DFT results

We ran BLYP on SnSi7GeC (Cm, #8) (remark: doubtful: it includes the strain energy of another functional's geometry) and found that its energy of mixing from SnSi8C and SnGe8C in the Cm structure is -4.608 meV/atom.